When Au3 In2 Ti1 (space group No. 123) is calculated with hybrid DFT (HSE06) (remark: doubtful: it includes the strain energy of another functional's geometry), the ΔEf is -0.25 eV per atom.
We ran hybrid DFT (HSE06) on Mo1 O6 Zn3 (space group No. 146) (remark: doubtful: it includes the strain energy of another functional's geometry) and found that its ΔEf is -1.61 eV per atom.